According to PBEsol ΔSCF on r2SCAN+rVV10 geometries, a surface Hf atom (bonded to 5 O, and to O and C of the adsorbate; 0.8 Å below the adsorbate-free surface's top heavy atom) beside intact adsorbed CO2 on bare monoclinic HfO2(001) (coverage 0.95 per nm²) (remark: its lab check passed, but had no case like this; the surface is metastable, as it has a lower form; its calibration, in a metal, may not carry over; less sure for a transition metal in a compound) has a BE(Hf 4f7/2) relative to E_vac of the surface prior to adsorption (single-line experimental calibration) of 22.11 eV.